Simulation summary

rev-vdW-DF2 predicts that CH3CHCHC(CH3)O(ads) on Mo(110) has a minimum adsorbate–surface C–Mo distance of 2.15 Å, a minimum adsorbate–surface H–Mo distance of 2.04 Å, a minimum adsorbate–surface O–Mo distance of 2.12 Å, a longest C–H bond in the adsorbed species of 1.15 Å, a longest carbon-carbon bond length in the adsorbate of 1.52 Å and a C-O bond length of the adsorbed species of 1.48 Å.
vdW-DF2 predicts that pyrrole adsorbed on bare β-Mo2N(001) (molecularly adsorbed at 0.69 per nm²) (remark: the surface is metastable, as it has a lower form) has a shortest C-Mo bond length between adsorbate and surface of 2.33 Å.